Calculated properties

| formula | space group | case | method | remark | substitution energy [eV] |
|---|---|---|---|---|---|
| Ag$_4$HgGe$_2$S$_7$ | Cc | point defect $\mathrm{Mn_{Ag}}$ (site 2 of 4), 1-in-8 replacement | PET-OMat-S (machine-learned potential) | - | -0.52 |
| Rh2Al5 | P63/mmc | Pd substituting for Al (next to 8 Al and 4 Rh), 1 in 20 | rev-vdW-DF2 | doubtful: it includes the strain energy of another functional's geometry | 0.03 |
| ordered GaP$_{0.2}$Sb$_{0.8}$ | I$\bar{4}$ | point defect $\mathrm{Sn_{Ga}}$ (next to 4 Sb), 1-in-20 replacement | r2SCAN | doubtful | 1.08 |
| RbPS3 | Immm | As substituting for P, 1 in 8 | LDA | doubtful: it includes the strain energy of another functional's geometry | 1.22 |